When Hf2ZrVN2 (space group Pm) is calculated with DFT (PBEsol), the longitudinal sound velocity vl (polycrystalline) is 5.757 km/s, the aggregate shear-wave velocity VS is 3.188 km/s and the θD from elastic constants is 439.0 K.
We ran PET-OMAD-S (machine-learned potential) on Mg2HgGe (space group Fm-3m) and found that its longitudinal sound velocity vl (polycrystalline) is 3.089 km/s, its aggregate shear-wave velocity VS is 1.177 km/s and its θD from elastic constants is 146.9 K.
When Mg2CdZnTe4 (space group Cm) is calculated with DFT (PBEsol), the longitudinal sound velocity vl (polycrystalline) is 3.504 km/s, the aggregate shear-wave velocity VS is 1.705 km/s and the θD from elastic constants is 179.3 K.
When Ir7Al (space group Fm-3m) is calculated with PET-MAD-S 1.6 (machine-learned potential), the longitudinal sound velocity vl (polycrystalline) is 4.842 km/s, the aggregate shear-wave velocity VS is 2.824 km/s and the θD from elastic constants is 386.0 K.